DFT results

* GdSeO3Cl (010) surface [Pnma], 3.5 Å thin film: HISS conduction band minimum below the vacuum level 1.82 eV
* CuLaS2 (100) surface [Pnma], 14.3 Å thin film: vdW-DF-C09 conduction band minimum below the vacuum level 3.31 eV
* Sn3Sr2O8 (110) surface [C2/m], 11.1 Å thin film: r2SCAN meta-GGA conduction band minimum below the vacuum level 3.11 eV
* AlN [P42/mnm], (110) surface, 16.8 Å film: HSE12s conduction band minimum below the vacuum level 2.82 eV [experiment: AlN (wurtzite, P63mc): electron affinity = 1.9 eV (298 K)]
* SnCdPb2Se4 (11-20) surface [R3m], 10.5 Å thin film: HSE12 conduction band minimum below the vacuum level 3.89 eV
* PtCa2O4 (100) surface [Pbam], 14.3 Å thin film: r2SCAN+rVV10 conduction band minimum below the vacuum level 3.78 eV
* Te2As2Se [R-3m], sheet, thickness 1 layer: r2SCAN+D3(BJ) conduction band minimum below the vacuum level 3.98 eV
* HfSr2S4 (100) surface [Pbam], 18.2 Å thin film: r2SCAN meta-GGA conduction band minimum below the vacuum level 3.44 eV
* KNO2 (potassium nitrite) [P2_1/c], (001) slab, 13.4 Å thin film: HSE12s conduction band minimum below the vacuum level 1.63 eV
* IrBaCsH6 (110) surface [F-43m], 8.8 Å thin film: WC conduction band minimum below the vacuum level 1.68 eV
* ScKSeTe (11-20) surface [R3m], 4.1 Å thin film: DFT-LDA conduction band minimum below the vacuum level 3.29 eV
* ordered GaP0.5Sb0.5 (11-20) surface [P3m1], 8.1 Å thin film: r2SCAN+rVV10 conduction band minimum below the vacuum level 3.86 eV
* Bi2Sb2STe5 [P2/m], sheet, layer count 2: sX-LDA conduction band minimum below the vacuum level 4.79 eV
* CuGeAsS (11-20) surface [R3m], 9.6 Å thin film: r2SCAN meta-GGA conduction band minimum below the vacuum level 4.74 eV
* ZrInAgTe3 (010) surface [P2_1/m], 8.2 Å thin film: HSE06 hybrid DFT conduction band minimum below the vacuum level 4.13 eV
* ordered In0.4Ga0.6Sb (100) surface [I-4m2], 4.4 Å thin film: r2SCAN meta-GGA conduction band minimum below the vacuum level 3.94 eV